{"compound": "clean (111) surface of iridium", "system": "band of the skeletal bend at N bonded to two C, Hf and Ir (mixed with the Hf-N stretch of N bonded to two C, Hf and Ir; the higher in wavenumber of 2 such; one mode per cell) at the reacting site after the step Hf(NMe2)4 → Hf(NMe2)3* + NMe2*, in-plane cell area of 1.0 nm²", "method": "r²SCAN+rVV10", "remark": "not checked against measurements; the product may have lower forms", "infrared intensity (per cell, field normal to the surface) [km/mol]": 0.1}
{"compound": "bare wurtzite ZnO(10-10)", "system": "C atom (in C2H6Al; bonded to 3 H and Al, and to Zn of the surface) of the adsorbed product of the step AlMe3 → AlMe2* + Me*, coverage 0.75 per nm²", "method": "r²SCAN+rVV10", "remark": "the product may have lower forms", "shortest bond length C-H [Å]": 1.10, "longest bond length C-H [Å]": 1.11, "bond length C-Al [Å]": 2.07, "bond length C-Zn (to the surface) [Å]": 2.26, "height above the adsorbate-free surface's top heavy atom [Å]": 2.1}
{"compound": "interstitial Ag atom in a-SiO₂ with an OH:Si ratio of 1:6", "system": "q = +2, E_F = E_g/2 above the VBM, average of the lowest-energy sites of all cells", "method": "DFT (r2SCAN)", "remark": "not checked against measurements; the glass is a bond-switching model; an electronic state is unsure", "solution energy (against bulk Ag) [eV]": 5.30, "solution energy (against a free Ag atom) [eV]": 2.42}
{"compound": "Ni(CH₂CHCH₂)₂ adsorbed on the Si-terminated NiSi₂(111) surface pre-covered by 15.6 Ni nm⁻²", "system": "in-plane cell area 1.15 nm²", "method": "optB88-vdW//rev-vdW-DF2", "remark": "the same calculation in rev-vdW-DF2 missed its lab check on clean surfaces; an adsorbed state may be short-lived; it binds differently on the clean surface", "change in adsorption energy from the clean surface (positive if weaker) [eV]": 0.67}